Simulation summary

Ca₃La₃As₂PS₃ (Cm), on the lattice of Ca3Y3As2PS3 / ωB97X / calculated band gap: 5.11 eV
B2 MnPd (Pm3̄m), +2.4% biaxial strain in the (001) plane, other dimensions held / PBEsol+DMFT (remark: not the ground state) / maximum long-time d-shell magnetic moment in the paramagnetic phase: 3.987 μ_B / maximum short-time (τ = 0) d-shell moment: 4.062 μ_B
In₂Al₃P₂Sb₃ (R3m) / HSE06 / calculated band gap: 0.42 eV
MnAl₆ intermetallic (Cmcm), -0.75% uniaxial strain along [001] / HSE06 / average DOS within approximately ±0.4 eV of the Fermi level: 0.215 states/eV per atom / E_strained − E_unstrained: 0.389 meV atom⁻¹ / uniaxial stress (+ tensile, − compressive): -1.209 GPa
CsRb₃Gd₄O₈ (cesium rubidium gadolinium oxide) (R3̄m) / r²SCAN / net spin moment: 1.75 μB/atom
C₁₄H₁₈Ag₂Cl₄N₂ (C2/m), -3% biaxial strain in the (001) plane / r2SCAN+D3(BJ) / direction-averaged hole mass m_h (harmonic mean): 2.088 m0 / E_strained − E_unstrained: 1.934 meV atom⁻¹ / half-trace of the in-plane stress tensor (compression negative): -1.000 GPa
Zn₆S₂Te₃Se (P1), at 2 GPa / BEEF-vdW / conduction-band effective mass: 0.12 m0
PbSi₄O₉ (C2) / HSE06 / calculated min. direct gap: 4.965 eV / Voigt–Reuss–Hill shear modulus: 80.21 GPa / Young's modulus E in the Hill approximation: 203.3 GPa / ν (Hill average): 0.267 / longitudinal wave velocity of the polycrystalline aggregate: 7.148 km/s / S-wave velocity of the polycrystalline material: 4.030 km/s